Computed values

1. thermal ALD of Rh on Rh(111) from Rh(Me-amd)(CO)2, then CH3OH, doses: 10 Pa for 2 s then 100 Pa for 10 s, with 5 s purges, Me-amd: N,N'-dimethylacetamidinate: a mean-field microkinetic model on RPBE//rev-vdW-DF2 (worse than guessing on published processes) (remark: this model missed its lab check; the model has no sink for the precursor's carbon, so any that stays limits growth; self-limited growth; growth that counts as self-limited may still rise with the dose) net number of Rh atoms deposited per unit area per cycle at 200 °C 6.2 atoms/nm²
2. thermal RhSi ALD (first pulse: [RhCl(PF3)2]2, second pulse: Si3H8, substrate: Si-terminated RhSi(011), prototype: MnP, axes: b < a < c), doses: 10 Pa for 2 s then 100 Pa for 10 s, with 5 s purges: a mean-field microkinetic model on r²SCAN+rVV10//rev-vdW-DF2 (worse than guessing on published processes) (remark: this model missed its lab check; growth from the precursor alone may be false; some by-products' volatility is assumed; saturation is unsure, as dense layers rebuild the surface; no growth of RhSi; that may be false, as this functional puts deposition too far uphill) net number of Rh atoms deposited per unit area per cycle at 100 °C 0.00 atoms/nm², net number of Si atoms deposited per unit area per cycle at 100 °C 0.00 atoms/nm², net number of Rh atoms deposited per unit area per cycle at 200 °C 0.00 atoms/nm², net number of Si atoms deposited per unit area per cycle at 200 °C 0.00 atoms/nm²